{"compound": "rhombohedral Cd2In3Li3", "space_group": "R3m", "method": "r2SCAN+rVV10", "ρ_calc [g/cm^3]": 6.07, "energy above the lowest-energy combination of other phases [meV per atom]": 60, "crystal binding energy relative to isolated atoms [eV/atom]": 2.16, "DOS at EF [per eV per atom]": 0.24}